Simulation summary

Crystal; Symmetry; Method; Compression modulus [GPa]
Ba2OBr2; Ibam; r²SCAN; 29
YZr₄N₄; I4/m, tetragonal; r²SCAN; 199